First-principles data

We ran r2SCAN on hexagonal TiBeSi (#194) and found that its phonon-limited resistivity at 300 K along the best direction in r2SCAN is 10.58 μΩ cm, its ratio of the highest to the lowest resistivity by direction in r2SCAN is 1.42, its phonon-limited resistivity at 77 K by Ziman's formula in r2SCAN is 0.97 μΩ cm, its rise of the phonon-limited resistivity with temperature at 300 K in r2SCAN is 0.44 % per K, its Drude lifetime of the electrons at 300 K is 32.7 fs and its plasma energy in r2SCAN is 3.37 eV.
We ran r2SCAN on hexagonal NaCa₂Cu₃Sb₃ (#187) and found that its phonon-limited resistivity at 300 K along the best direction in r2SCAN is 12.08 μΩ cm, its ratio of the highest to the lowest resistivity by direction in r2SCAN is 73.94, its phonon-limited resistivity at 77 K by Ziman's formula in r2SCAN is 3.18 μΩ cm, its rise of the phonon-limited resistivity with temperature at 300 K in r2SCAN is 0.356 % per K, its Drude lifetime of the electrons at 300 K in r2SCAN is 24.9 fs and its plasma energy in r2SCAN is 3.31 eV.